DFT results

scalar-relativistic r²SCAN run on isolated neutral Cd–Sb atom pair, Φ = V/VC, with VC the bare-nucleus Coulomb repulsion, lowest electronic state found (remark: not checked against measurements) finished: interatomic screening function at 1.4 Å separation = 0.00196, interatomic screening function at 1.5 Å separation = 0.00137, interatomic screening function at 1.6 Å separation = 0.000964, interatomic screening function at 1.8 Å separation = 0.000466, interatomic screening function at 2 Å separation = 0.000211, interatomic screening function at 2.2 Å separation = 8.44e-05
ωB97X-D3(BJ) run on gaseous TaCl5, name: tantalum pentachloride finished: ZPE = 0.183 eV, min. harmonic vib. freq. = 62 cm^-1, highest harmonic frequency = 425 cm^-1